{"compound": "ZrIn2Al", "space_group": "I4/mmm, #139", "system": "Zn on the Al site, 1 in 9", "method": "PET-OMat-S (machine-learned potential)", "ΔE_sub [eV]": 0.29}
{"compound": "W3MoS5Te3", "space_group": "P3m1, #156", "system": "Se on the Te site (site 1 of 3), 1 in 9", "method": "r2SCAN+rVV10+SOC", "ΔE_sub [eV]": -0.96}
{"compound": "NbSnS3Se", "space_group": "P3m1", "system": "Pb substituting for Sn (next to 6 S), 1 in 6", "method": "HSE06+D3(BJ)", "remark": "doubtful: it includes the strain energy of another functional's geometry", "ΔE_sub [eV]": 1.76}
{"compound": "Y2RhSi3", "space_group": "P63/mmc, #194", "system": "Ta on the Y site (next to 12 Si), 1 in 8", "method": "optB88-vdW", "remark": "doubtful: it includes the strain energy of another functional's geometry", "ΔE_sub [eV]": 2.75}
{"compound": "Mg2LaAg", "space_group": "F-43m", "system": "Al substituting for Mg (next to 4 Ag and 4 Mg), 1 in 16", "method": "PET-OMat-S (machine-learned potential)", "ΔE_sub [eV]": -0.13}
{"compound": "Ba2IrCu", "space_group": "R3m, #160", "system": "Ag on the Cu site, 1 in 7", "method": "HSE", "ΔE_sub [eV]": 0.24}
{"compound": "Cs2Te3", "space_group": "Immm, #71", "system": "Se on the Te site (4-fold site), 1 in 21", "method": "LDA", "remark": "doubtful: it includes the strain energy of another functional's geometry", "ΔE_sub [eV]": 1.13}
{"compound": "In6P3As2Sb", "space_group": "P1, #1", "system": "Te on the As site, 1 in 6", "method": "r2SCAN+D3(BJ)-ATM+SOC", "remark": "doubtful: it includes the strain energy of another functional's geometry", "ΔE_sub [eV]": 0.67}
{"compound": "AgIn2AsS2", "space_group": "I-4m2, #119", "system": "Se on the As site, 1 in 5", "method": "r2SCAN-L", "remark": "doubtful: it includes the strain energy of another functional's geometry", "ΔE_sub [eV]": -0.05}
{"compound": "BaAu", "space_group": "Pnma", "system": "Zn substituting for Au, 1 in 16", "method": "r2SCAN+SOC", "remark": "doubtful: it includes the strain energy of another functional's geometry", "ΔE_sub [eV]": 1.18}
{"compound": "Fe3Ga2", "space_group": "R-3m, #166", "system": "Hg on the Ga site, 1 in 14", "method": "GGA-PBEsol", "ΔE_sub [eV]": 1.59}
{"compound": "La2Pd4Ga3Si", "space_group": "C222, #21", "system": "Zn on the Ga site (4-fold site), 1 in 9", "method": "r²SCAN", "ΔE_sub [eV]": 0.35}
{"compound": "InSb-IV", "space_group": "Cmcm, #63", "system": "Te on the In site (site 2 of 2), 1 in 12", "method": "PET-OMat-S (machine-learned potential)", "remark": "doubtful: this method may have relaxed the cell to another structure than the given one", "ΔE_sub [eV]": 0.15}
{"compound": "KHO", "space_group": "P21/c", "system": "Rb substituting for K, 1 in 24", "method": "GGA-PBEsol", "ΔE_sub [eV]": 0.14}
{"compound": "YTiNO2", "space_group": "I212121", "system": "S substituting for N, 1 in 8", "method": "HSE", "remark": "doubtful: it includes the strain energy of another functional's geometry", "ΔE_sub [eV]": 2.00}
{"compound": "tetragonal SrMoO4", "system": "Cd on the Sr site, 1 in 4", "method": "GGA-PBEsol", "ΔE_sub [eV]": 5.31}
{"compound": "W3Cr", "space_group": "Fm-3m", "system": "Ni substituting for Cr, 1 in 8", "method": "LDA", "remark": "doubtful: it includes the strain energy of another functional's geometry", "ΔE_sub [eV]": 0.67}
{"compound": "NaAg2TlSe2", "space_group": "P-3m1, #164", "system": "Br on the Se site, 1 in 18", "method": "rVV10", "remark": "doubtful: it includes the strain energy of another functional's geometry", "ΔE_sub [eV]": -0.27}
{"compound": "Ag12Ga3Sn", "space_group": "P4/mmm", "system": "Si substituting for Ga (site 2 of 2), 1 in 6", "method": "MACE-MPA-0 (machine-learned potential)", "ΔE_sub [eV]": 0.82}
{"compound": "InGa5Al2N8", "space_group": "P-4m2", "system": "O substituting for N (next to 1 Al and 3 Ga), 1 in 16", "method": "GGA-PBEsol", "remark": "doubtful", "ΔE_sub [eV]": -1.01}
{"compound": "alpha-MoB2", "system": "Gd on the Mo site, 1 in 8", "method": "HSE", "ΔE_sub [eV]": -0.92}
{"compound": "Ag2HgGeTe4", "space_group": "I-4, #82", "system": "Tl on the Hg site, 1 in 4", "method": "BEEF-vdW", "remark": "doubtful: it includes the strain energy of another functional's geometry", "ΔE_sub [eV]": 0.14}
{"compound": "Nb3WSi2C6", "space_group": "P3m1, #156", "system": "Sn on the Si site (site 1 of 2), 1 in 6", "method": "PET-MAD-S 1.6 (machine-learned potential)", "ΔE_sub [eV]": 1.43}
{"compound": "Ge3Si2", "space_group": "Imm2", "system": "Sn substituting for Si (site 2 of 4), 1 in 20", "method": "r2SCAN+rVV10", "remark": "doubtful: it includes the strain energy of another functional's geometry", "ΔE_sub [eV]": 0.30}